Calculated properties

Formula & Symmetry & observed & Functional & Result \\
\hline
Bi$_2$Rh$_2$TaSc & Pmn2$_1$ & - & r2SCAN & ⟨V$_{Bader}$⟩(Sc) 11.9 Å^3; ⟨V$_{Bader}$⟩(Ta) 16.6 Å^3; ⟨V$_{Bader}$⟩(Rh) 22.2 Å^3; ⟨V$_{Bader}$⟩(Bi) 27.1 Å^3 \\
Sn$_2$Pd$_9$Te & P4/mmm & - & r2SCAN & bulk modulus B$_0$ 156 GPa \\
Zr$_2$PS$_2$ & R$\bar{3}$m & - & r2SCAN+rVV10 & Bader partial charge averaged over Zr sites 1.97 e; Bader partial charge averaged over P sites -1.76 e; Bader partial charge averaged over S sites -1.09 e \\
MnRb$_2$Br$_4$ & I4/mmm & - & r2SCAN+U+rVV10 & total magnetic moment per atom 0.00 μB per atom \\
HgLiNaBr$_4$ & Imma & - & r2SCAN+rVV10 & electron effective mass m* 0.29 m₀ \\
Ti$_4$AgS$_8$ & C2/m & - & r2SCAN & elastic constant C$_{11}$ 144 GPa; elastic constant C$_{12}$ 36.2 GPa; elastic constant C$_{13}$ 18.7 GPa; elastic constant C$_{22}$ 143 GPa; elastic constant C$_{23}$ 19.0 GPa; elastic constant C$_{33}$ 47.6 GPa \\
SrNa$_2$Br$_4$ & Imma & - & r2SCAN+rVV10 shifted to the HSE06 gap & direct absorption onset at α = 1 μm⁻¹ 5.57 eV; calculated optical absorption onset relative to E$_g$ 0.09 eV; direct absorption onset at α = 10 μm⁻¹ 6.36 eV; absorption coefficient at 589 nm from direct transitions 0.00 per μm; ideal solar cell efficiency for a 0.5 μm thick absorber with direct absorption only 0.0 % \\
GeS & P4/nmm & GeS (Pnma): refractive index 3.48 (at 589 nm), refractive index 3.5 (single crystal, 298 K, zero-frequency limit, electronic part only) & r2SCAN+rVV10 shifted to the HSE06 gap & real part of the refractive index at 589 nm with the electric field perpendicular to c 6.39; refractive index n$_c$ at 589 nm 4.55 \\
Co$_7$Te$_4$O$_{12}$Br$_6$ & C2/c & - & r2SCAN+U & B/G 2.00; speed of longitudinal sound waves 3.38 km s⁻¹; shear-wave speed c$_s$ 1.85 km s⁻¹; mean acoustic wave velocity 2.06 km s⁻¹; Debye temp. 231 K; κ$_{min}$ 0.56 W/(m K) \\
Ag$_2$RuLa$_8$ & C2/m & - & r2SCAN & ρλ along the worst axis 34.0 ×10⁻¹⁶ Ω m² \\
Th2Cd3Sn3 & Pmmm & - & r2SCAN & ⟨V$_{Bader}$⟩(Th) 25.0 Å^3; ⟨V$_{Bader}$⟩(Cd) 24.0 Å^3; ⟨V$_{Bader}$⟩(Sn) 28.8 Å^3 \\
Ir3Cu & C2/m & - & r2SCAN & g(E$_F$) 0.69 per eV per atom \\
MoTa$_4$S$_8$ & P6$_3$/mmc & - & r2SCAN & n(Ta 5d) per atom summed over filled states 4.0; n(Mo 4d) per atom summed over filled states 5.0; band center ε_4d − E$_F$ of occupied Mo states -3.39 eV; n(S 3p) per atom summed over filled states 4.4; band center ε_3p − E$_F$ of occupied S states -4.28 eV \\
CaRh4Ga6 & P-6m2 & - & r2SCAN & g(E$_F$) 0.33 per eV per atom \\
Ag$_2$Cu$_3$Pd$_4$ & C2/m & - & r2SCAN & enthalpy of formation -0.05 eV atom⁻¹ \\
GaInRh & Pnma & - & r2SCAN & elastic constant C$_{11}$ 159 GPa; elastic constant C$_{12}$ 131 GPa; elastic constant C$_{13}$ 94.8 GPa; elastic constant C$_{22}$ 189 GPa; elastic constant C$_{23}$ 110 GPa; elastic constant C$_{33}$ 196 GPa \\